triclinic Cs4Th2(P2S6)3 in P-1, triclinic | r2SCAN+rVV10 | C11 33.3 GPa | C12 13.9 GPa | C13 12.1 GPa | C22 46.3 GPa | C23 10.2 GPa | C33 32.3 GPa
monoclinic SrSbS3 in C2/m, monoclinic | r2SCAN+rVV10 shifted to the HSE06 gap | calculated absorption threshold measured from the band-gap energy 0.10 eV | direct absorption edge (α = 10 μm⁻¹) 1.07 eV | direct absorption coefficient at 589 nm 28 per μm | ideal solar cell efficiency for a 0.5 μm thick absorber with direct absorption only 27.6 %
cubic Cs2SnVCl6 in Fm-3m, cubic | r2SCAN+U+rVV10 shifted to the HSE06 gap | direct absorption edge (α = 10 μm⁻¹) 4.56 eV | direct absorption coefficient at 589 nm 0.00 per μm | ideal solar cell efficiency for a 0.5 μm thick absorber with direct absorption only 0.9 %
triclinic V4O5F7 in P1, triclinic | r2SCAN+U | electron effective mass 2.00 m_e
tetragonal Ti3P in P42/n, tetragonal | r2SCAN | bulk modulus K 150 GPa
tetragonal CoNi4Zn5 in P4/mmm, tetragonal | r2SCAN | plasma frequency ωp 5.44 eV | √⟨v_F²⟩ 6.60 ×10⁵ m/s | product of resistivity and mean free path 12.0 ×10⁻¹⁶ Ω m² | min. plasma freq. 5.19 eV | maximum Drude plasma frequency 5.90 eV | ρλ along the most favorable axis 11.5 ×10⁻¹⁶ Ω m²
tetragonal La3Ni2Si2N3 in I4/mmm, tetragonal | r2SCAN | ε1 at 633 nm 5.3 | imaginary part of the dielectric constant at a wavelength of 633 nm 5.7
monoclinic C6H15Cl3N3Sc in P21/m, monoclinic | r2SCAN with spin–orbit coupling | VB spin splitting 0.00 meV | VB spin-splitting coefficient α 0.00 eV Å | CB spin splitting 0.00 meV | linear spin-splitting coefficient of the conduction band 0.00 eV Å
orthorhombic YSc4Se6 in Cmcm, orthorhombic | r2SCAN | enthalpy of formation -2.0 eV atom⁻¹
rutile NbO2 | r2SCAN | magnitude of CQ(O) 0.814 MHz | highest O NQR frequency 0.224 MHz
monoclinic Rb3CeY2Te6 in C2/m, monoclinic | r2SCAN+rVV10 | mean atomic volume 38 A^3/atom
tetragonal SmIr4B4 in P42/n, tetragonal | r2SCAN | plasma frequency ωp 2.46 eV | √⟨v_F²⟩ 3.44 ×10⁵ m/s | product of resistivity and mean free path 29.9 ×10⁻¹⁶ Ω m² | min. plasma freq. 1.69 eV | maximum Drude plasma frequency 3.54 eV | ρλ along the most favorable axis 16.1 ×10⁻¹⁶ Ω m²
monoclinic Rb2WBr4F2 in C2/m, monoclinic | HSE06 | calculated bandgap 1.7 eV
tetragonal LiHgPO4 in P-421m, tetragonal | r2SCAN | electron effective mass 0.42 m_e
Tl2Ag2Se3S in C2 | r2SCAN+rVV10 | imaginary part of the interband dielectric function at 0.5 eV 5.0 | imaginary part of the interband dielectric function at 0.75 eV 4.9 | imaginary part of the interband dielectric function at 1 eV 5.3 | imaginary part of the interband dielectric function at 1.25 eV 6.6 | imaginary part of the interband dielectric function at 1.5 eV 11 | imaginary part of the interband dielectric function at 2 eV 7.5
triclinic C16H34N6O4S2 in P-1, triclinic | r2SCAN+rVV10 | minimum H–N interatomic distance 1.01 angstrom | minimum C–H interatomic distance 1.09 angstrom | minimum C–N interatomic distance 1.29 angstrom | minimum C–O interatomic distance 1.42 angstrom | minimum C–S interatomic distance 1.70 angstrom